DFT (r2SCAN) gives Sb substituting for S (site 2 of 7) in TaW3S7Se (Cm) (1 in 14) a density of states within about 0.4 eV of the Fermi level of 0.385 states/eV per atom.
BLYP predicts that a neutral Au-on-Al antisite in Zr3Pt2AuAl3 (P31m) (54-atom cell, from the pure elements) (remark: doubtful: it includes the strain energy of another functional's geometry) has a formation energy of 0.63 eV.
MACE-MPA-0 (machine-learned potential) predicts that intermetallic Ta8Nb (No. 139) (remark: without LO-TO splitting) has a highest zone-center phonon of 160 cm⁻¹.
hybrid DFT (HSE06) gives a Si atom occupying an As lattice site in ordered In0.25Ga0.75P0.75As0.25 (No. 160) (1 in every 4 substituted) (remark: doubtful: it includes the strain energy of another functional's geometry) a substitution energy of 1.60 eV.